Q: What does optB86b-vdW give for Mg₅OSe₄ in I4̄m2 (remark: doubtful: it includes the strain energy of another functional's geometry)?
A: The enthalpy of formation is -1.51 eV per atom.

Task: estimate the GGA-PBEsol result for Ti₂Sn₂O₇ in C2/m.
Answer: ⟨dNN⟩ (Sn site, 4-fold coordination) 2.070 angstrom

Q: What does GGA-PBEsol give for Mg₄STeSe₂ in Amm2?
A: The mean electronic dielectric constant ε∞ is 4.910 and the directionally averaged long-wavelength refractive index is 2.216.

Q: What does HSE give for Cs₃NaSe in Pm3̄m?
A: The V/N is 70.3 A^3/atom.

Q: What does PET-OMat-S+D3(BJ) (machine-learned potential) give for InAl₇As₅Sb₃ in R3m?
A: The enthalpy of formation is -0.22 eV per atom.

Task: estimate the SCAN result for CaRhSi in P4/nmm.
Answer: enthalpy of formation -0.92 eV per atom

Q: What does DD-PBE0 give for Li₄CuNF₂ in Immm?
A: The calculated min. direct gap is 3.263 eV.

Q: What does HSE12s give for LaPdNiZn in R3m (remark: without LO-TO splitting)?
A: The top zone-centre optical mode is 206 1/cm.